HSE run on Li3PS4 in I-42m finished: harmonic mean of the directional hole effective masses = 1.262 m_0
rVV10 run on ScAl3Se4Te2 in No. 5 finished: harmonic mean of the directional hole effective masses = 0.330 m_0
GGA-PBEsol run on KAg3ZrS4 in No. 215 finished: harmonic mean of the directional hole effective masses = 0.746 m_0, G_H = 7.78 GPa, E_VRH = 21.89 GPa, elastic modulus C11 = 65.13 GPa, elastic modulus C12 = 26.00 GPa, elastic modulus C44 = 3.72 GPa
GGA-PBEsol run on Ba2BiI in R-3m finished: harmonic mean of the directional hole effective masses = 0.451 m_0, G_H = 12.02 GPa, E_VRH = 30.34 GPa, elastic modulus C11 = 41.09 GPa, elastic modulus C12 = 13.40 GPa
GGA-PBEsol run on MgZn3SeSTe2 in No. 5 (remark: doubtful) finished: harmonic mean of the directional hole effective masses = 0.294 m_0
DFT-LDA run on Ba4Si2Te5S3 in No. 1 finished: harmonic mean of the directional hole effective masses = 1.097 m_0
GGA-PBEsol run on CdSnO3 in R3c finished: harmonic mean of the directional hole effective masses = 2.089 m_0, G_H = 71.72 GPa, E_VRH = 187.6 GPa, elastic modulus C11 = 296.5 GPa, elastic modulus C12 = 144.0 GPa, elastic modulus C13 = 109.4 GPa
r²SCAN run on KHfO3 in No. 12 (remark: doubtful) finished: harmonic mean of the directional hole effective masses = 3.485 m_0
GGA-PBEsol run on Fr3CuAg2Sb2 in No. 12 finished: harmonic mean of the directional hole effective masses = 0.630 m_0, G_H = 6.21 GPa, E_VRH = 16.73 GPa, highest phonon frequency at q = 0 for the cell used in the calculation = 236.9 cm⁻¹, VRH Poisson's ratio = 0.347, isotropic aggregate V_P = 1.968 km/s
rev-vdW-DF2 run on ReSeTe in No. 2 finished: harmonic mean of the directional hole effective masses = 0.573 m_0
PBEsol+U run on CuIrS2 in No. 11 (remark: doubtful) finished: harmonic mean of the directional hole effective masses = 0.796 m_0
DFT-LDA run on Sn2HfSiO6 in R3 finished: harmonic mean of the directional hole effective masses = 0.475 m_0
r²SCAN run on Li6P2Te7Se in No. 6 finished: harmonic mean of the directional hole effective masses = 0.892 m_0, G_H = 7.95 GPa, E_VRH = 21.24 GPa, highest phonon frequency at q = 0 for the cell used in the calculation = 392.3 cm⁻¹, VRH Poisson's ratio = 0.336, isotropic aggregate V_P = 2.899 km/s
MGGAC run on CsKAl2Te4 in C2 finished: harmonic mean of the directional hole effective masses = 0.962 m_0
r²SCAN run on La4In3GaO12 in No. 2 (remark: doubtful) finished: harmonic mean of the directional hole effective masses = 1.191 m_0
r²SCAN run on Hf2Pt2InSb in No. 122 finished: harmonic mean of the directional hole effective masses = 0.392 m_0, G_H = 68.70 GPa, E_VRH = 178.9 GPa, elastic modulus C11 = 228.2 GPa, elastic modulus C12 = 112.2 GPa, elastic modulus C13 = 111.8 GPa